Task: estimate the transition-state theory on r²SCAN+rVV10 result for the reaction C4H10O3P* → C4H10O2P* + O* at a full inhibitor layer of butylphosphonic acid (bound by BuPO3H2 → PC4H10O3* + ½ H2; 5.9 per nm²) on pristine Mo(110) (slab cell with a surface area of 1.54 nm²) (remark: this method missed its lab check on layers' densities and losses; a structure isn't fully relaxed; other bonds change too; the products may lie far above their lowest places; with estimated vibrations).
Answer: lg(k_rev/s⁻¹), T = 250 °C -2.8

Q: What does transition-state theory on rev-vdW-DF2//r²SCAN+rVV10 give for the reaction Si-H* + MoF6 → Si-F* + MoHF5 on 4H-SiC(0001) with 1 ML of H (one atop each surface Si) (supercell area 0.98 nm², p_gas = 10 Pa) (remark: this method missed its lab check on sticking probabilities; on the hexagonally stacked one of this polytype's two terraces)?
A: The lg(k_rev/s⁻¹), T = 250 °C is -1.5 and the log10 of the probability of reaction per gas-surface collision at 250 °C is -16.0.

Task: estimate the transition-state theory on r²SCAN+rVV10 result for the reaction HfCl4 → HfCl3* + Cl* at a full inhibitor layer of butyl(dimethylamino)dimethylsilane (bound by SiMe2(nBu)(NMe2) + H* → SiC6H15* + C2H7N; 2.5 per nm²) on amorphous HfO2 with 6.7 OH per nm² (1.19 nm² cell, gas at 10 Pa) (remark: not checked against measurements; from a constrained structure, not a true saddle; in the adsorbed product the ligand only bridges to the surface; one patch of a glass that a learned potential made; other bonds change too; the top may be a constrained point on the way into the layer; the top of the way in, as none of the reaction's own was located; with estimated vibrations).
Answer: lg(k_rev/s⁻¹), T = 250 °C -9.9

Q: What does transition-state theory on optB88-vdW//r²SCAN+rVV10 give for the reaction TiBr4 → TiBr3* + Br* at a full inhibitor layer of (dimethylamino)trimethylsilane (bound by SiMe3(NMe2) → SiC5H14N* + ½ H2; 1.9 per nm²) on bare Ru(0001) (1.57 nm² cell, gas at 10 Pa) (remark: not checked against measurements; from a constrained structure, not a true saddle; the inhibitors move aside, over an unknown barrier; the top may be a constrained point on the way into the layer; with estimated vibrations)?
A: The lg(k_rev/s⁻¹), T = 400 °C is -1.0.

Task: estimate the transition-state theory on optB88-vdW//r²SCAN+rVV10 result for the reaction [C4H9O3P]H* + MoCl5 → [C4H9O3P]MoCl4* + HCl at a full inhibitor layer of butylphosphonic acid (bound by BuPO3H2 → PC4H10O3* + ½ H2; 5.2 per nm²) on uncovered cubic TaN(100) in a distorted form (supercell area 1.54 nm², p_gas = 10 Pa) (remark: not checked against measurements; each molecule is taken to wait as the bound ion; the ideal slab's distortion is peculiar to this cell; with estimated vibrations).
Answer: lg(k_rev/s⁻¹), T = 400 °C 12.8 and log10 of the probability of reaction per gas-surface collision at 400 °C -14.5

Task: estimate the transition-state theory on optB88-vdW//r²SCAN+rVV10 result for the reaction Hf(NMe2)4 → C8H23HfN4* + H* (by C-H scission; Hf(NMe2)4 = tetrakis(dimethylamido)hafnium) at a full inhibitor layer of acetic acid (bound by AcOH → C2H3O2* + ½ H2; 7.2 per nm²), less one molecule per cell, on pristine Pt(111) (supercell area 1.67 nm², p_gas = 10 Pa) (remark: not checked against measurements; a product has no bond to the surface, and might desorb; from a constrained structure, not a true saddle; with estimated vibrations).
Answer: lg(k_rev/s⁻¹), T = 250 °C 10.3

Q: What does transition-state theory on r²SCAN+rVV10 give for the reaction Ru(acac)2(CO)2 → Ru(acac)(CO)2* + acac* (Ru(acac)2(CO)2 = bis(acetylacetonato)dicarbonylruthenium) on pristine Cu(111) (supercell area 1.48 nm², p_gas = 10 Pa) (remark: this method missed its lab check on sticking probabilities; a higher saddle may lie on the way)?
A: The lg(k_rev/s⁻¹), T = 250 °C is 8.3.

Q: What does transition-state theory on optB88-vdW//r²SCAN+rVV10 give for the reaction [C2H5O]* + Hf(NMe2)4 → NMe2* + [C2H5O]Hf(NMe2)3 (Hf(NMe2)4 = tetrakis(dimethylamido)hafnium) at a full inhibitor layer of ethanol (bound by EtOH + OH* → C2H5O* + H2O; 5.7 per nm²), less one molecule per cell, on wurtzite CoO(0001) with 5.7 bridging OH per nm² (a model of cobalt's native oxide) (1.40 nm² cell, gas at 10 Pa) (remark: not checked against measurements; from a constrained structure, not a true saddle; in the adsorbed product the ligand only bridges to the surface; other bonds change too; this method nearly closes the oxide's gap; with estimated vibrations)?
A: The lg(k_rev/s⁻¹), T = 250 °C is 6.6.

Q: What does transition-state theory on r²SCAN+rVV10 give for the reaction Ru(tmm)(CO)3 → Ru(tmm)(CO)2* + CO* (Ru(tmm)(CO)3 = tricarbonyl(trimethylenemethane)ruthenium) on W(110) with a (2×1) overlayer of 0.5 ML O in threefold hollow sites (supercell area 1.13 nm², p_gas = 10 Pa) (remark: this method missed its lab check on sticking probabilities; a lower path may exist; a lower, reacted state exists; the saddle may be that of another motion)?
A: The lg(k_rev/s⁻¹), T = 250 °C is 7.6.

Task: estimate the transition-state theory on optB88-vdW//r²SCAN+rVV10 result for the reaction MoOCl4 → MoOCl3* + Cl* at a full inhibitor layer of butanethiol (bound by BuSH → C4H9S* + ½ H2; 5.6 per nm²), less one molecule per cell, on TiN (100), bare (supercell area 1.78 nm², p_gas = 10 Pa) (remark: not checked against measurements; from a constrained structure, not a true saddle; other bonds change too; the inhibitors move aside, over an unknown barrier; the reference layer relaxed to a lower form; the top may be a constrained point on the way into the layer; with estimated vibrations).
Answer: lg(k_rev/s⁻¹), T = 400 °C 7.5

Q: What does transition-state theory on r²SCAN+rVV10 give for the reaction RuO(μ-O)2* + H2 → RuH(OH)(μ-O)2* on Si(100)-(2×1), with one H on each dimer atom, carrying the product of RuO4 → RuO3* + O* (with further changes of bonds, opening one of the surface's Si-Si bonds, with one of its O inserted into a bond of the surface) (1.18 nm² cell, gas at 10 Pa) (remark: not checked against measurements; its electronic state is in doubt; other bonds change too; the precursor's own reaction is doubtful; the reference surface relaxed to a lower form; the surface rearranged as it relaxed)?
A: The lg(k_rev/s⁻¹), T = 250 °C is 1.1.

Q: What does transition-state theory on HSE06-D3(BJ)//r²SCAN+rVV10 give for the reaction Ru(dmpd)* + H2 → RuH(dmpd)* + H* (with that H on an atom that held the fragment) on hydroxylated monoclinic ZrO2(-111), with 4.5 bridging OH per nm², carrying the product of O-H* + Ru(dmpd)2 → O-Ru(dmpd)* + Hdmpd (supercell area 1.33 nm², p_gas = 10 Pa) (remark: not checked against measurements; the precursor's own reaction is doubtful)?
A: The lg(k_rev/s⁻¹), T = 250 °C is 5.0.

Task: estimate the transition-state theory on rev-vdW-DF2//r²SCAN+rVV10 result for the reaction O-H* + RuO4 → O-RuO3(OH)* on a-Al2O3 (7.2 OH/nm²) (supercell area 1.11 nm², p_gas = 10 Pa) (remark: this method missed its lab check on sticking probabilities; one patch of a glass that a learned potential made; the slab has a lower form).
Answer: lg(k_rev/s⁻¹), T = 250 °C 5.0

Task: estimate the transition-state theory on r²SCAN+rVV10 result for the reaction F* + Hf(MeCp)2Me(OMe) → OMe* + Hf(MeCp)2MeF (Hf(MeCp)2Me(OMe) = methoxo(methyl)bis(methylcyclopentadienyl)hafnium) on amorphous SiO2 with 4.1 F per nm² (1.45 nm² cell, gas at 10 Pa) (remark: this method missed its lab check on sticking probabilities; a higher saddle may lie on the way; an unconfirmed saddle; from a constrained structure, not a true saddle; one patch of a glass that a learned potential made; the slab has a lower form).
Answer: lg(k_rev/s⁻¹), T = 250 °C 3.8 and log10 of the probability of reaction per gas-surface collision at 250 °C -7.5

Task: estimate the transition-state theory on r²SCAN+rVV10 result for the reaction C2H5O* + H2 → EtOH + H* at a full inhibitor layer of ethanol (bound by EtOH → C2H5O* + ½ H2; 5.4 per nm²) on pristine Co(0001) (supercell area 1.47 nm², p_gas = 10 Pa) (remark: this method missed its lab check on layers' densities and losses).
Answer: lg(k_rev/s⁻¹), T = 250 °C 4.9, Arrhenius activation energy for product desorption into the gas phase at 250 °C 0.49 eV, base-10 logarithm of the Arrhenius A factor for release of the gaseous product from the surface, in s⁻¹, at 250 °C 16.6, log10 of the desorption rate constant of the gaseous product in s⁻¹ at 250 °C 11.9 and log10 of the probability of reaction per gas-surface collision at 250 °C -7.3

Task: estimate the transition-state theory on HSE06-D3(BJ)//r²SCAN+rVV10 result for the reaction Ru(PhEt)(Et-chd·H)* + H2 → RuH(PhEt)(Et-chd·H)* + H* (with that H on an atom that held the fragment) on amorphous TiO2 slab with a coverage of 4.1 OH nm⁻², holding the O-Ru(PhEt)(Et-chd·H)* complex from addition of Ru(PhEt)(Et-chd) to O-H* (supercell area 1.46 nm², p_gas = 10 Pa) (remark: not checked against measurements; a lower path may exist; a product has no bond to the surface, and might desorb; one patch of a glass that a learned potential made; other bonds change too; the precursor's own reaction is doubtful; with estimated vibrations).
Answer: lg(k_rev/s⁻¹), T = 250 °C 0.8

Task: estimate the transition-state theory on optB88-vdW//r²SCAN+rVV10 result for the reaction Ru(tmm)(CO)3 → C7H5O3Ru* + H* (by C-H scission; Ru(tmm)(CO)3 = tricarbonyl(trimethylenemethane)ruthenium) on bare WC(0001), ending in W (0.88 nm² cell, gas at 10 Pa) (remark: r2SCAN+rVV10 missed its lab check on sticking probabilities; with estimated vibrations).
Answer: lg(k_rev/s⁻¹), T = 250 °C 3.5 and log10 of the probability of reaction per gas-surface collision at 250 °C 0.0

Q: What does transition-state theory on optB88-vdW//r²SCAN+rVV10 give for the reaction Hf(NMe2)4 → Hf(NMe2)3* + NMe2* (Hf(NMe2)4 = tetrakis(dimethylamido)hafnium) at a full inhibitor layer of (dimethylamino)trimethylsilane (bound by SiMe3(NMe2) + H* → SiC3H9* + C2H7N; 2.8 per nm²) on hydroxylated wurtzite ZnO(0001), with 5.6 bridging OH per nm² (1.44 nm² cell, gas at 10 Pa) (remark: not checked against measurements; an unconfirmed saddle; in the adsorbed product the ligand only bridges to the surface; the polar slab has an unscreened field; with estimated vibrations)?
A: The lg(k_rev/s⁻¹), T = 250 °C is 4.2.

Q: What does transition-state theory on r²SCAN+rVV10 give for the reaction MoO2Cl2 → MoO2Cl* + Cl* at a full inhibitor layer of (dimethylamino)trimethylsilane (bound by SiMe3(NMe2) → SiC5H14N* + H*; 2.7 per nm²), less one molecule per cell, on clean CoSi2(111) terminated by a Si-Co-Si trilayer (supercell area 1.10 nm², p_gas = 10 Pa) (remark: not checked against measurements; from a constrained structure, not a true saddle; with estimated vibrations)?
A: The lg(k_rev/s⁻¹), T = 400 °C is 10.0 and the log10(forward TOF / s⁻¹) at 400 °C, without the back reaction is 4.2.